Simulation summary

Calculations on a (11-20)-oriented CsLuS2 surface (space group #166) (film thickness 8.1 Å) with HSE06@PBE yield a calculated energy gap of 3.44 eV.

Calculations on γ-trigermanium tetranitride with PBE0@PBE yield a calculated energy gap of 4.08 eV.

With PBE0@PBE, we obtain for Al4As2BSb3 (space group #8) a calculated energy gap of 1.95 eV.

Calculations on the (11-20) surface of InGaP2 (space group P3m1) (10.0 Å film) with HSE06@PBE yield a calculated energy gap of 2.07 eV. When bulk In0.5Ga0.5P (alloy) is measured, the band gap is 1.99 eV (13 K, direct).

Calculations on a sheet of TaNbMo2Se8 with PBEsol yield a calculated energy gap of 0.00 eV.

With rev-vdW-DF2, we obtain for PbGe3SSeTe2 (space group Pmm2) a calculated energy gap of 0.16 eV.

Calculations on a (110)-oriented Si4TiZr surface (space group #22) (film thickness 8.5 Å) with r2SCAN yield a calculated energy gap of 0.00 eV.

Calculations on GeN4O2SiTi2 (space group #1) with GW (G₀W₀@PBE) yield a calculated energy gap of 4.32 eV.